First-principles data

At the r²SCAN level, Cu7Be6 [P4/m] shows an elastic shear modulus of 68 GPa and an E-modulus of 178 GPa.
According to an index that was given by hand, tetragonal InPt<sub>2</sub>Hf<sub>2</sub>As [I-42d] (gap: HSE06, wavelength: 365, period: 100, width: 30, height: 150) (remark: a lower bound, with an index that was given by hand) has a wire grid polariser extinction ratio (ER) at 365 nm of 67.6 dB.
According to r²SCAN, monoclinic Ti<sub>6</sub>C<sub>5</sub> [C2/m] has a density ρ of 4.72 g/cc, an energy above the convex hull of competing phases of -23 meV per atom, a cohesion energy of 7.00 eV/atom and a total density of states (TDOS) at E<sub>F</sub> of 0.27 per eV per atom.
At the r²SCAN level, Cu3TaTe4 [P-43m] (temperature: 300) shows a phonon thermal conductivity κ<sub>ph</sub> in the direction where it is highest, from the Boltzmann equation with r2SCAN at 300 K of 4.43 W m⁻¹ K⁻¹, a mean κ<sub>lat</sub> at 300 K with no phonon–isotope scattering (r2SCAN phonon BTE) of 4.48 W m⁻¹ K⁻¹, a four-phonon contribution to the total scattering rate of heat-carrying phonons at 300 K (r2SCAN) of 8 %, a phonon mean free path at 50% cumulative lattice thermal conductivity at 300 K (BTE, r2SCAN) of 69.1 nm, an aa component of the lattice thermal conductivity tensor at 300 K (BTE with r2SCAN force constants) of 4.43 W m⁻¹ K⁻¹ and a κ<sub>ph</sub>(300 K) parallel to b from the Peierls–Boltzmann equation at the r²SCAN level of 4.43 W m⁻¹ K⁻¹.
According to Boltzmann equation in PET-MAD, on a structure that the potential relaxed and DFT didn't, hexagonal Ba<sub>3</sub>Ag<sub>2</sub>Te<sub>7</sub> [P6<sub>3</sub>/mcm] (temperature: 300) has a relative coherence contribution to the lattice thermal conductivity at 300 K (BTE, machine-learned potential) of 39.82 %, a relative weight of the four-phonon channel in the scattering of phonons that carry heat, from MLIP-based Boltzmann transport at 300 K of 14.6 %, a phonon mean free path at 50% cumulative lattice thermal conductivity at 300 K (BTE, machine-learning potential) of 11.5 nm, a κ<sub>lat</sub> (a axis, 300 K, MLIP-BTE) of 0.36 W m⁻¹ K⁻¹, a b-axis lattice thermal conductivity at 300 K (machine-learned interatomic potential, phonon BTE) of 0.36 W m⁻¹ K⁻¹ and a c-axis lattice thermal conductivity at 300 K from the Boltzmann transport equation with a machine-learned potential of 0.59 W m⁻¹ K⁻¹.
At the r²SCAN's bands fitted to HSE06's (with spin-orbit coupling) level, cubic AuAt [F-43m] shows a band gap (+) or band overlap (−) of the band structure used, in HSE06 with SOC of -0.01 eV.
According to r²SCAN+rVV10, trigonal AlTl<sub>3</sub>Si<sub>2</sub>Te<sub>6</sub> [P-31c] has a density ρ of 6.12 g/cc, an energy above the convex hull of competing phases of 48 meV per atom and a cohesion energy of 3.24 eV/atom.
According to r²SCAN, Zr3C2Cl2 [P3m1] has a second-largest principal plasma energy ħω_p as a fraction of the largest of 1, a planar-surface α<sub>s</sub> of 57 %, a visible light transmission (VLT) at 200 nm film thickness of 0.00 %, a plasmonic quality factor −ε<sub>1</sub>/ε<sub>2</sub> at 555 nm of 0.00, a reflectance at 555 nm of 24 % and a difference in %R between polarizations (λ = 555 nm) of 20 points.
According to HSEsol, of the electrons alone, at long wavelengths, monoclinic TaLaO<sub>4</sub> [C2/c] has a refraction index of 2.037 and an optical birefringence of 0.105.
At the r²SCAN+U level, monoclinic V<sub>6</sub>Cu<sub>5</sub>Cs<sub>12</sub>O<sub>24</sub> [C2/m] (remark: the magnetic order is undecided) shows a magnetization M of 0.02 μB per atom.
At the r²SCAN+DMFT at 600 K with a fixed double counting, paramagnetic, with an assumed rate for phonons level, Sr7LaV4O16 [P4mm] (double counting: fixed, bands: r2scan, kelvin: 600) (remark: with mostly assumed scattering) shows an electrical resistivity ρ of the paramagnetic phase at 600 K from DMFT of 257 μΩ·cm.
At the r²SCAN level, tetragonal Al<sub>4</sub>CdP<sub>4</sub>S [I-4] shows a density ρ of 2.94 g/cc, an energy above the convex hull of competing phases of 58 meV per atom and a cohesion energy of 3.90 eV/atom.
At the HSE level, MoSiSe2S2 [P3m1] shows a calculated band gap of 0.76 eV.
According to revTPSS, tetragonal Pb<sub>2</sub>Nd<sub>2</sub>Ca<sub>4</sub>CO [P4/mmm] has a formation energy of -1.01 eV/atom.
At the r²SCAN level, orthorhombic NH<sub>4</sub>AlGeO<sub>4</sub> [Pna2<sub>1</sub>] shows a hole density-of-states effective mass of 4.88 m_e, a smallest splitting between the lowest and next conduction bands near the conduction band minimum of 1.43 eV, an electron effective mass in the lightest direction of 0.45 m_e, an energy of the next band above the CBM at the same k-point, relative to the CBM of 1.96 eV, an effective hole mass m<sub>h</sub>* along the direction of smallest mass of 5.34 m_e and a m<sub>h</sub>* along the heaviest direction of 7.76 m_e.
At the phonons alone in PBEsol, at 300 K level, rhombohedral Cd<sub>4</sub>Ti<sub>5</sub>C<sub>3</sub> [R-3m] shows an electron mean free path at 300 K of 10.6 nm.
At the r²SCAN level, tetragonal Co<sub>2</sub>ScSi<sub>2</sub> [I4/mmm] (spin-orbit: if heavy) shows a line resistivity at 8 nm linewidth and 300 K (square cross-section, r2SCAN with any spin-orbit coupling correction) of 19.1 μΩ·cm.
At the r²SCAN level, a (221) slab of cubic WV<sub>3</sub> [Fm-3m] shows a specific surface energy of 2.92 J m-2.
At the HSE level, Zr3SnO8 [I-42m] shows a calculated minimum direct energy gap of 5.59 eV.
At the r²SCAN+rVV10 level, LiGaAs4 [P21/c] (gap: G0W0, wavelength: 589, thickness: 30) shows a calculated Kane energy parameter of the lowest vertical band-to-band transition of 0.02 eV.
At the r²SCAN+rVV10 level, cubic Sn<sub>5</sub>Ag<sub>3</sub>P<sub>6</sub> [I-43m] shows an atomic volume of 22.9 A^3/atom.
According to r²SCAN, Cu2Pt4SiB2S10 [P2221] has a magnetization M of 0.00 μB per atom.
According to the Bethe-Salpeter equation (on r²SCAN's bands), orthorhombic BaSbF<sub>5</sub> [Pbcm] (gap: G0W0) has a S<sub>1</sub> exciton binding energy (BSE) of 1.294 eV, an energy of the first bright exciton relative to the lowest singlet exciton of 0.000 meV, an E(first non-dark singlet) − E(S<sub>1</sub>) of 0.000 meV, a total oscillator strength f<sub>tot</sub> of the first bright exciton of 0.65 per nm³, a first bright exciton's oscillator strength in its most strongly absorbed polarisation of 2.0 per nm³ and an exciton singlet–triplet splitting of 1409.4 meV.
According to r²SCAN+rVV10, cubic BiTeI [F-43m] has an elastic shear modulus of 8 GPa and an E-modulus of 21 GPa.
According to r²SCAN+D4, trigonal Ge<sub>2</sub>Si<sub>4</sub>As [P-3m1] has a bulk modulus B<sub>0</sub> of 57 GPa.
According to r²SCAN, orthorhombic Au<sub>3</sub>PtK<sub>3</sub> [Cmcm] has a spectral width of the hyperbolic region of 0.00 eV, a metric chroma (C*) of 10, a CIELAB lightness of 73, a colour coordinate a* of -3, a color coordinate b* of 9 and a lowest principal plasma energy of 1.72 eV.
According to PBEsol, from the optical spectrum, monoclinic RhSm<sub>2</sub>Ca<sub>5</sub> [C2/m] (wavelength: 633, thickness: 10) has a plasma frequency of the Drude term of 2.17 eV.
At the r²SCAN+U level, hexagonal AuCo<sub>4</sub>Cu<sub>3</sub>O<sub>8</sub> [P-6m2] shows an atomic volume of 10.1 A^3/atom.
According to r²SCAN, a (111) slab of cubic WN<sub>2</sub> [Fd-3m] has a specific surface energy of 1.39 J m-2.
According to HSE, triclinic In<sub>2</sub>HgTe<sub>3</sub>Se [P1] has a calculated band gap of 1.27 eV.
At the strained cells' stresses (r²SCAN+rVV10) level, Bi3ScS6 [R-3] shows a longitudinal (P-wave) modulus fed into AMSET of 77 GPa.
At the r²SCAN level, cubic Al<sub>6</sub>Tl<sub>4</sub>Na<sub>4</sub>Si<sub>6</sub>O<sub>24</sub>BrF [P23] shows an elastic shear modulus of 26 GPa and an E-modulus of 69 GPa.